Computed values

B1 Rb1 S4 Th1 in P21/m / r2SCAN / energy above hull: 15 meV/atom / cohesive energy: 5.09 eV/atom / density: 4.46 g/cm³ / formation energy with spin-orbit coupling: -1.561 eV/atom
BaRhSi in P4/nmm / r2SCAN+rVV10 / bulk modulus: 36 GPa
Cu6 Ga4 Y1 in P-6m2 / r2SCAN / colour CIELAB (L*): 83 / colour CIELAB (a*): 0.00 / colour CIELAB (b*): 8 / colour CIELAB (C*): 8
Ge3 Ho3 Ru2 in Cmcm / r2SCAN / plasma frequency: 2.19 eV / rms Fermi velocity: 3.05 ×10⁵ m/s / resistivity times mean free path: 33.5 ×10⁻¹⁶ Ω m² / lowest plasma frequency: 1.79 eV / highest plasma frequency: 2.79 eV / resistivity times mean free path along best axis: 22.1 ×10⁻¹⁶ Ω m²
Ca2 Ga1 Ge4 Zn3 in P-4m2 / r2SCAN / field gradient Vzz (Ca): 0.60 ×10²¹ V/m² / field gradient's asymmetry (Ca): 0.33 / quadrupole coupling size (Ca): 0.597 MHz / highest NQR line (Ca): 0.126 MHz / field gradient Vzz (Ga): -4.23 ×10²¹ V/m² / field gradient's asymmetry (Ga): 0.00
MnW(PO4)2 in P21/m / r2SCAN+U / volume: 12.2 Å³ per atom
Cl1 Sc1 Se1 in P42/mmc / r2SCAN+rVV10 / electron density of states mass: 0.71 m_e / effective density of conduction states at 300 K: 1.5e+19 per cm³ / distance to the next conduction band: 0.39 eV / hole mass: 0.93 m_e / hole density of states mass: 2.8 m_e / effective density of valence states at 300 K: 1.1e+20 per cm³
cesium hafnium iodide (Cs2HfI6) in Fm-3m / r2SCAN+rVV10 / electrons per atom (filled shells, Cs 5p): 6.0 / band centre from the valence band top (filled shells, Cs 5p): -7.50 eV / electrons per atom (filled shells, Hf 5d): 2.6 / electrons per atom (filled shells, I 5p): 5.4 / band centre from the valence band top (filled shells, I 5p): -1.50 eV
Ni5Pd2 in Ibam / r2SCAN / nearest neighbours (Ni–Ni): 2.35 Å / nearest neighbours (Ni–Pd): 2.53 Å
Al2 Cu2 Ni1 in C2/c / r2SCAN / wavelength (dip in reflectance): 620 nm / reflectance (dip in reflectance): 44 %
Cl8 Cs3 Np1 in Cc / r2SCAN+U / energy above hull: 107 meV/atom / density: 3.68 g/cm³
Ca2 Cl7 Fr3 in I4/mmm / r2SCAN+rVV10 shifted to the HSE06 gap / onset of direct absorption at 1 per μm: 6.41 eV / calculated onset above band gap: 0.12 eV / onset of direct absorption at 10 per μm: 7.24 eV / direct absorption at 589 nm: 0.00 per μm / efficiency of an ideal solar cell 0.5 μm thick by direct absorption: 0.0 %
Sc6 Si1 Te2 in Pnma / r2SCAN / electrons per atom (filled shells, Te 5p): 4.6 / band centre from the Fermi level (filled shells, Te 5p): -4.27 eV
Zr6CoZn2 in P-62m / r2SCAN / electrons per atom (filled shells, Zr 4d): 3.2 / band centre from the Fermi level (filled shells, Zr 4d): -1.52 eV / electrons per atom (filled shells, Co 3d): 7.9 / band centre from the Fermi level (filled shells, Co 3d): -2.17 eV / electrons per atom (filled shells, Zn 3d): 9.9 / band centre from the Fermi level (filled shells, Zn 3d): -7.01 eV
Ac2 Ge1 Mo1 O8 in I-4 / r2SCAN / mean Bader basin volume (Ac): 20.7 Å³ / mean Bader basin volume (Ge): 7.8 Å³ / mean Bader basin volume (Mo): 9.9 Å³ / mean Bader basin volume (O): 14.7 Å³
BaNi3 in P63/mmc / r2SCAN / absorption of a small sphere in water (400 to 700 nm): 20 μm²/μm³ / absorption of a small sphere in water (700 to 1350 nm): 4.9 μm²/μm³